Simulation summary

[PBEsol on r2SCAN+rVV10 geometries] freestanding ZrO2 membrane with (101) faces and 2 cation layers, derived from the tetragonal P42/nmc polymorph, indexed on a 3.6 × 3.6 × 5.2 Å cell, with 4 H2O taken up on each face per 45 Å² cell (remark: the same calculation in r2SCAN+rVV10 missed its lab check): specific surface energy (mean of both faces, relative to the crystal and free H2O at 0 K) = -0.4 J m-2, total-energy change on adsorption per H2O added to the pristine slab (negative if stabilizing) = -1.066 eV